Calculated properties

compound & symmetry & case & functional & remark & result \\
\hline
aluminum monoxycarbide & P$\bar{6}$m2 & - & DFT-LDA & without LO-TO splitting & top optical phonon 775 cm⁻¹ \\
anti-CdCl2-type cesium monoxide & R$\bar{3}$m & biaxially strained by -1.2% in the (0001) plane & r2SCAN+D3(BJ) & - & energy relative to the unstrained cell 0.825 meV/atom; mean in-plane stress, positive in tension -0.346 GPa \\